{"compound": "a shorted capacitor of polar (Pca21) ZrO2 (001) between Ti-ended TiC(111) electrodes", "system": "8 cation planes thick, rock-salt TiC strained to fit the film, abrupt single-domain model, polarization counted from cubic fluorite", "method": "r2SCAN+rVV10", "remark": "not checked against measurements", "algebraically smaller principal strain of the electrode made commensurate with the film (compression negative) [%]": -0.6, "maximum in-plane principal strain applied to the electrode to match the film (positive for tension) [%]": -0.4}